First-principles data

At the r2SCAN+rVV10 level, trigonal Y<sub>3</sub>Zr<sub>2</sub>N<sub>4</sub> [P-3m1] shows a mass density of 6.17 g/cm^3, an energy relative to competing phases of 44 meV/atom, a cohesive energy of 6.70 eV per atom and an electronic density of states at the Fermi level N(E<sub>F</sub>) of 0.22 per eV per atom.

According to DFT-r2SCAN, Cr2TiCN2 [P-3m1] has a mass density of 5.74 g/cm^3, an energy relative to competing phases of 49 meV/atom and a cohesive energy of 5.70 eV per atom.

According to r2SCAN+U, orthorhombic Cs<sub>5</sub>Fe<sub>3</sub>O<sub>6</sub> [P2<sub>1</sub>2<sub>1</sub>2<sub>1</sub>] has a mass density of 4.76 g/cm^3 and an energy relative to competing phases of 1 meV/atom.

According to DFT-r2SCAN, triclinic Ni<sub>6</sub>Ir [P-1] has a mass density of 11.55 g/cm^3, an energy relative to competing phases of 1 meV/atom, a cohesive energy of 5.01 eV per atom and an electronic density of states at the Fermi level N(E<sub>F</sub>) of 0.99 per eV per atom.